Calculations on Sc<sub>2</sub>MoMn (No. 99) with PBEsol yield a heat of formation of 0.02 eV per atom.

With OFR2, we obtain for Ru<sub>2</sub>PN<sub>3</sub> (No. 6) a heat of formation of 0.01 eV per atom.

With LDA, we obtain for LiBa<sub>2</sub>Sr<sub>2</sub>B<sub>3</sub>N<sub>6</sub> (No. 69) (remark: doubtful: it includes the strain energy of another functional's geometry) a heat of formation of -1.46 eV per atom.

Calculations on FeCo<sub>2</sub>Ge<sub>2</sub> (No. 51) with HSE06 (remark: doubtful) yield a heat of formation of -0.07 eV per atom.

Calculations on Y<sub>4</sub>InSe<sub>2</sub>S (No. 139) with HSE06 yield a heat of formation of -1.68 eV per atom.

Calculations on WSiGe (No. 153) with r2SCAN yield a heat of formation of 0.03 eV per atom.

Calculations on Zn2Mo3O8 (P63mc) with r2SCAN (remark: doubtful: a label or description may not fit the structure that was computed) yield a heat of formation of -1.97 eV per atom.

Calculations on Mg2SbAsTe4Br2 (Cm) with r2SCAN+rVV10 (remark: doubtful: it includes the strain energy of another functional's geometry) yield a heat of formation of -0.73 eV per atom.

Calculations on Zr<sub>3</sub>Ni<sub>2</sub>Si<sub>4</sub> (No. 12) with r2SCAN yield a heat of formation of -0.88 eV per atom.

With HSE06, we obtain for Ge<sub>3</sub>C (No. 166) (remark: doubtful: it includes the strain energy of another functional's geometry) a heat of formation of 0.61 eV per atom.

Calculations on IrCo<sub>11</sub> (No. 187) with TM (remark: doubtful: it includes the strain energy of another functional's geometry) yield a heat of formation of 0.05 eV per atom.

With r2SCAN, we obtain for NbPt2 (Immm) a heat of formation of -0.77 eV per atom.

Calculations on VWMo2Si8 (Cmm2) with r2SCAN+rVV10+SOC yield a heat of formation of -0.43 eV per atom.

Calculations on Cd<sub>2</sub>SiF<sub>8</sub> (No. 12) with PET-MAD-S 1.6+D3(BJ) (machine-learned potential) yield a heat of formation of -2.91 eV per atom.

Calculations on Mg<sub>2</sub>CdSc<sub>3</sub>Ta<sub>3</sub> (No. 42) with PET-OMat-S (machine-learned potential) yield a heat of formation of 0.07 eV per atom.

With PBEsol, we obtain for TaRuCo (No. 194) a heat of formation of -0.30 eV per atom.

With PBEsol, we obtain for Ca<sub>2</sub>AgC (No. 63) a heat of formation of 0.25 eV per atom.

With r2SCAN, we obtain for Cs<sub>2</sub>AgAuF<sub>6</sub> (No. 139) a heat of formation of -2.03 eV per atom.

With PET-MAD-S 1.6 (machine-learned potential), we obtain for HfRhAs (No. 189) a heat of formation of -0.98 eV per atom.

With PBEsol, we obtain for Ag<sub>4</sub>Si<sub>2</sub>Te<sub>5</sub>Se (No. 8) a heat of formation of -0.03 eV per atom.

Calculations on AlTaNbW<sub>5</sub> (No. 6) with MACE-MPA-0 (machine-learned potential) yield a heat of formation of 0.00 eV per atom.

With optB86b-vdW, we obtain for a two-dimensional crystal of Sr<sub>2</sub>SnI<sub>6</sub> (No. 12) (1-layer slab) (remark: doubtful: it includes the strain energy of another functional's geometry) a heat of formation of -1.58 eV per atom.

Measurements on HfO2 (phase not stated) find a formation enthalpy of -271.5 kcal/mol (298 K). With PBEsol, we obtain for orthorhombic-II HfO<sub>2</sub> a heat of formation of -3.48 eV per atom.

Calculations on Sc2PtPdGa4 (Amm2) with HSE06 (remark: doubtful: it includes the strain energy of another functional's geometry) yield a heat of formation of -0.95 eV per atom.